First-principles data

compound	symmetry	system	method	remark	result
amorphous In-Ga-Zn oxide (In:Ga:Zn = 2:1:1)	-	O atom (of a hydroxyl; neighbours In at 2.10 Å (which has 5 O), In at 2.17 Å (5 O), In at 2.27 Å (6 O); H at 0.997 Å; 1.0 Å from the defect) at interstitial H (charge +1; as a hydroxyl; nearest metals In at 2.4 Å, In at 2.5 Å, Ga at 2.6 Å, In at 2.8 Å and In at 3.0 Å)	LAK ΔSCF on r2SCAN geometries	a learned potential made the glass; without the cell's charged background, about 0.2 eV higher per unit of positive charge	core-level O 1s binding-energy shift (relative to its element's mean in the defect-free film) 1.94 eV
W_Mo with an adjacent Te vacancy in freestanding single-layer 2H-MoTe2	-	-	HSE06	such values missed their lab check	transition level above valence band (0/-1) 1.10 eV; transition level below conduction band (0/-1) 0.47 eV; transition level relative to the vacuum level (0/-1) -4.12 eV
cyclo[CCCHCHCHCH](ads) on Mo3Si(110), Si-terminated	-	-	RPBE//rev-vdW-DF2	the same calculation in rev-vdW-DF2 missed its lab check	formation energy (against CH4(g) and H2(g)) 8.15 eV
[Cu(C7H6N2)(H2O)2]+ in water	-	distorted T-shaped, singlet, ligand bound by 1 ring N, protonated at ring N; ligand, in any protonation state: benzimidazole	B3LYP-D4/C-PCM with no outer waters	-	O-H bond length of the most positive H 0.971 Å; zero-point energy 441.0 kJ/mol; coordination number of Cu 3
β-silicon nitride	P6_3/m, #176	As_Si center, minimum-energy configuration at every charge state	r2SCAN	not checked against measurements	transition level above valence band (-1/-3) 4.24 eV; pressure coefficient of the transition level's height above the valence band (-1/-3) 14 meV/GPa; pressure coefficient of the transition level's depth below the conduction band (-1/-3) 1 meV/GPa
gaseous RuBr2(CO)3	-	name: dibromotricarbonylruthenium	binary-encounter-Bethe (BEB) theory on Hartree-Fock orbitals with an ωB97M-V threshold	not checked against measurements; Hartree-Fock's electronic state may differ from DFT's	total electron-impact ionization cross section at 70 eV 19.4 Å²; total electron-impact ionization cross section at 100 eV 19.1 Å²; total electron-impact ionization cross section at 200 eV 15.5 Å²; total electron-impact ionization cross section at 500 eV 9.29 Å²; total electron-impact ionization cross section at 1000 eV 5.70 Å²
amorphous In2O3	-	O atom (of a hydroxyl; neighbours In at 2.20 Å (which has 5 O), In at 2.21 Å (5 O), In at 2.62 Å (6 O); H at 0.995 Å; 1.0 Å from the defect) at interstitial H (charge +1; as a hydroxyl; nearest metals In at 2.6 Å, In at 2.7 Å, In at 2.8 Å, In at 2.9 Å and In at 3.1 Å), 1 eV broadening, energy scale calibrated to ZnO's measured peak	r2SCAN with a full core hole	not checked against measurements; a learned potential made the glass	peak cross-section of the O K-edge absorption (1st of 3 peaks) 0.73 Mb; peak cross-section of the O K-edge absorption (2nd of 3 peaks) 1.25 Mb; peak cross-section of the O K-edge absorption (3rd of 3 peaks) 0.37 Mb
bare Ru(0001)	-	reaction [C2H3O2]* + Hf(NMe2)4 → NMe2* + [C2H3O2]Hf(NMe2)3* (Hf(NMe2)4 = tetrakis(dimethylamido)hafnium) at a full inhibitor layer of acetic acid (bound by AcOH → C2H3O2* + ½ H2; 7.6 per nm²), less one molecule per cell,, 1.57 nm² cell	r2SCAN+rVV10	-	Bader charge of the reacting Ru atom at the transition state 0.10 e; Bader charge of the reacting O atom at the transition state -1.29 e; Bader charge of the reacting Hf atom at the transition state 2.47 e; Bader charge of the reacting N atom at the transition state -1.11 e